HSE06 on r2SCAN geometries predicts that a Ga atom (bonded to 6 O; 3.99 Å from the defect) at an O vacancy (charge 0; the missing O was bonded to 1 In, 1 Ga and 1 Zn; nearest metals In at 1.4 Å, Ga at 1.6 Å, Zn at 2.3 Å, Zn at 2.8 Å and Zn at 3.0 Å) in InGaZnO4 in the amorphous phase (remark: such values missed their lab check; a learned potential made the glass) has a ⁷¹Ga C_Q of 11.2 MHz. HSE06 on r2SCAN geometries predicts that a Ga atom (bonded to 4 O; 3.60 Å from the defect) at an O vacancy holding two H (charge 0; as two H on metals; the missing O was bonded to 2 In and 1 Ga; nearest metals In at 1.8 Å, Ga at 1.8 Å, In at 2.3 Å, Ga at 3.1 Å and Ga at 3.2 Å) in amorphous In-Ga-Zn oxide (In:Ga:Zn = 1:3:2) (remark: such values missed their lab check; a learned potential made the glass) has a ⁷¹Ga C_Q of -16.4 MHz.